Computed values

orthorhombic In4Te2S (Pnnm), temperature: 600, bands: hse06, doping: 19; Boltzmann transport in two models of scattering (r²SCAN's bands fitted to HSE06's, with spin-orbit coupling); two-signed thermopower at 600 K -73 μV/K